Computed values

## Bi3O4Cl in C2/c
DFT-r2SCAN results
largest phonon frequency in the Brillouin zone: 656 cm⁻¹
average phonon frequency: 240 cm⁻¹
T$_{D}$ derived from the average phonon frequency: 460 K
widest phononic band gap: 22 cm⁻¹
energy of zero-point lattice vibrations: 44.6 meV per atom
specific heat at constant volume at 298 K: 0.236 J g⁻¹ K⁻¹